Computed values

formula	space group	case	theory	result
HfScRu	Pmmm, No. 47	+1.5% uniaxial strain along [010], other dimensions held	r2SCAN	⟨dNN⟩ 2.827 Å; d_min(Sc–first shell) 2.749 Å; longest Sc–neighbour distance in the first coordination sphere 3.262 Å
YNiLi	Pmma	on the lattice of YNiCu	r2SCAN	⟨dNN⟩ 2.468 Å; ⟨dNN⟩ (Li site, 3-fold coordination) 2.364 Å
MnFeNi4Ga2	P4/mmm, No. 123	+3% uniaxial strain along [001], other dimensions held	r2SCAN	⟨dNN⟩ 2.524 Å; d_min(Mn–first shell) 2.568 Å; longest Mn–neighbour distance in the first coordination sphere 2.693 Å
AlAu3O6	C2/m, No. 12	+1% uniaxial strain along [010], other dimensions held	HSE06	⟨dNN⟩ 1.936 Å; d_min(Al–first shell) 1.899 Å; longest Al–neighbour distance in the first coordination sphere 1.964 Å
ScMnPb	P4/nmm, No. 129	on the lattice of ScMnGe	PBEsol	⟨dNN⟩ 2.638 Å; ⟨dNN⟩ (Pb site, 9-fold coordination) 2.669 Å
Sr2Rh4NiBi3	P-4m2	on the lattice of Sr2Rh4NiSb3	PBEsol	⟨dNN⟩ 2.718 Å; first-shell ⟨d⟩ at the Bi site 2.596 Å
γ-TiCu	-	+2.25% shear strain between [001] and [100]	r2SCAN	⟨dNN⟩ 2.559 Å; d_min(Cu–first shell) 2.516 Å; longest Cu–neighbour distance in the first coordination sphere 2.718 Å
CTe2	Pbcn, No. 60	+1.6% biaxial strain in the (001) plane, other dimensions held	HSE06+D3	⟨dNN⟩ 1.896 Å; d_min(C–first shell) 1.896 Å; longest C–neighbour distance in the first coordination sphere 1.896 Å
TaTiPt10	Pmmm	-	r2SCAN	⟨dNN⟩ 2.732 Å; unit-cell parameter a 3.905 Å; lattice parameter b 3.995 Å; lattice parameter c 11.85 Å; ⟨dNN⟩ (Pt site, 12-fold coordination) 2.799 Å
Au4Ni3	Cm, No. 8	on the lattice of Rh4Ni3	PBEsol	⟨dNN⟩ 2.488 Å; ⟨dNN⟩ (Au site, 12-fold coordination) 2.609 Å
YAuZn2Ge	I4mm, No. 107	on the lattice of CaAuZn2Ge	PBEsol	⟨dNN⟩ 2.638 Å; ⟨dNN⟩ (Y site, 16-fold coordination) 3.316 Å
SrRhNiBiSb	P4/nmm, No. 129	+4.5% shear strain between [100] and [001]	r2SCAN	⟨dNN⟩ 2.721 Å; d_min(Bi–first shell) 2.666 Å; longest Bi–neighbour distance in the first coordination sphere 2.721 Å